DFT results

[hybrid DFT (HSE06)] C22H30N12O8Zn (#2): calculated band gap = 4.45 eV
[hybrid DFT (HSE06)] Li3CeBi2S6 (C2/m): calculated band gap = 2.74 eV
[hybrid DFT (HSE06)] GaTi3N2 (#194): calculated band gap = 0.00 eV
[hybrid DFT (HSE06)] CaGe3S4 (#6): calculated band gap = 1.10 eV
[hybrid DFT (HSE06)] In2VO5 (#33): calculated band gap = 2.13 eV
[r2SCAN+rVV10] La5AuSe4 (#71): calculated band gap = 0.00 eV
[hybrid DFT (HSE06)] RbNa2RhH6 (#164): calculated band gap = 3.46 eV
[hybrid DFT (HSE06)] CaV2O4 (#70): calculated band gap = 2.62 eV [observed: CaV2O4 (calcium ferrite type, Pnma): optical gap 0.07 eV (polycrystal, optical conductivity)]
[hybrid DFT (HSE06)] Ta2VO6 (P42/mnm): calculated band gap = 1.57 eV
[DFT (r2SCAN)] Li3Sr2US6 (C2/m): calculated band gap = 1.53 eV
[hybrid DFT (HSE06)] C24H42As2Br2Pd (#2): calculated band gap = 3.26 eV
[hybrid DFT (HSE06)] Ba2AuGaN (#11): calculated band gap = 0.00 eV
[hybrid DFT (HSE06)] In2SnI2Br2 (#12): calculated band gap = 1.69 eV
[hybrid DFT (HSE06)] C5H12N8O8 (I-4): calculated band gap = 5.14 eV
[hybrid DFT (HSE06)] AgZnAsS3 (#9): calculated band gap = 2.89 eV
[hybrid DFT (HSE06)] Ce2MnScS6 (#146): calculated band gap = 1.37 eV
[r2SCAN+rVV10] chlorothiazide (C7H6O4N3S2Cl) (#1): calculated band gap = 3.68 eV
[GW (G0W0@r2SCAN)] Ca3SnTe4 (#123): calculated band gap = 1.11 eV
[hybrid DFT (HSE06)] HfPtSn (F-43m): calculated band gap = 1.22 eV
[hybrid DFT (HSE06)] Sr2AmNbO6 (#14): calculated band gap = 2.76 eV
[hybrid DFT (HSE06)] FrAg2Br3 (#63): calculated band gap = 3.17 eV
[r2SCAN+rVV10] Cs3Ac3ThSe8 (R-3m): calculated band gap = 2.68 eV
[r2SCAN+rVV10] Y4Sb2Te (#122): calculated band gap = 0.00 eV
[hybrid DFT (HSE06)] Cu3FeO6 (#65): calculated band gap = 1.84 eV
[hybrid DFT (HSE06)] Cs2LiRuBr6 (P-3m1): calculated band gap = 1.97 eV
[hybrid DFT (HSE06)] Li2Cr3NbO8 (#186): calculated band gap = 3.50 eV
[hybrid DFT (HSE06)] KTaS4 (#15): calculated band gap = 1.68 eV
[hybrid DFT (HSE06)] La5C2Br9 (#62): calculated band gap = 2.48 eV
[DFT (r2SCAN)] LaMn6Ge6 (Immm): calculated band gap = 0.00 eV
[hybrid DFT (HSE06)] BaLaAlO4 (#19): calculated band gap = 6.07 eV
[hybrid DFT (HSE06)] YbRhF6 (Fm-3m): calculated band gap = 3.92 eV
[hybrid DFT (HSE06)] Ba2PdPt4Ge3 (#115): calculated band gap = 0.00 eV